Within DFT (LDA), cubic perovskite TiSnO3 is found to have a heat of formation of -2.59 eV per atom.

Ta2Co (space group I4/mcm) was studied in DFT-PBEsol (remark: doubtful: it includes the strain energy of another functional's geometry), where its heat of formation equals -0.25 eV per atom.

Within WC, Ti3HfSi2Ge2 (space group Pmm2) is found to have a heat of formation of -0.53 eV per atom.

Within DFT (LDA), HgMgSeTe (space group P3m1) (remark: doubtful: it includes the strain energy of another functional's geometry) is found to have a heat of formation of -0.52 eV per atom.

the magnesium zinc hafnium oxide MgZnHf2O6 (space group R3) was studied in r²SCAN+rVV10, where its heat of formation equals -3.17 eV per atom.

the lead zirconium titanium oxide Pb2ZrTiO6 (space group P4mm) was studied in vdW-DF-cx, where its heat of formation equals -2.65 eV per atom.

the copper nickel indium fluoride CuNiInF6 (space group P4_2nm) was studied in PBE+U, where its heat of formation equals -2.27 eV per atom.

Within DFT (LDA), the Cu-Co-Al compound CuCoAl2 (space group P4/mmm) is found to have a heat of formation of -0.47 eV per atom.

Within DFT (LDA), ZnSiN2 (space group P3m1) is found to have a heat of formation of -0.83 eV per atom.

Within DFT (LDA), B2 PdZn is found to have a heat of formation of -0.57 eV per atom.

Within WC, the strontium zirconium manganese oxide Sr2ZrMnO6 (space group P4/mmm) (remark: not the ground state; doubtful: it includes the strain energy of another functional's geometry) is found to have a heat of formation of -2.99 eV per atom.

the Fe-Co-Ni compound Fe2CoNi (space group P3m1) was studied in AM05 (remark: doubtful: it includes the strain energy of another functional's geometry), where its heat of formation equals 0.06 eV per atom.

In5P2As3 (space group R3m) was studied in TPSS (remark: doubtful: it includes the strain energy of another functional's geometry), where its heat of formation equals -0.19 eV per atom.

AgCrZrS4 (space group P2/m) was studied in DFT-r2SCAN (remark: doubtful: it includes the strain energy of another functional's geometry), where its heat of formation equals -1.17 eV per atom.

Within DFT-PBEsol, WSiC2 (space group R3m) is found to have a heat of formation of 0.30 eV per atom.

Ag6Cl5I (space group Cmmm) was studied in DFT-PBE (remark: doubtful: it includes the strain energy of another functional's geometry), where its heat of formation equals -0.39 eV per atom.

the strontium zirconium titanium oxide Sr2ZrTiO6 (space group P4/mmm) was studied in rSCAN (remark: doubtful: it includes the strain energy of another functional's geometry), where its heat of formation equals -3.52 eV per atom.

the Hf-Mn-Co compound HfMnCo (space group Imma) was studied in DFT-r2SCAN (remark: not the ground state; doubtful: it includes the strain energy of another functional's geometry), where its heat of formation equals -0.20 eV per atom.

the indium aluminum antimonide In2AlSb3 (space group C222) was studied in r²SCAN+D4 (remark: doubtful: it includes the strain energy of another functional's geometry), where its heat of formation equals -0.22 eV per atom.

the magnesium cobalt oxide Mg2Co3O5 (space group I-4m2) was studied in vdW-DF-cx, where its heat of formation equals -1.57 eV per atom.

L10 ZnNi was studied in PET-OMat-S (machine-learned potential), where its heat of formation equals -0.25 eV per atom.

Within MACE-MPA-0 (machine-learned potential), ZrSi7C8 (space group P3m1) is found to have a heat of formation of -0.15 eV per atom.

Within DFT-PBEsol, CrHf4CN4 (space group R3m) is found to have a heat of formation of -1.52 eV per atom.

Within DFT-PBEsol, Mg4TeSe3 (space group P-43m) is found to have a heat of formation of -1.10 eV per atom.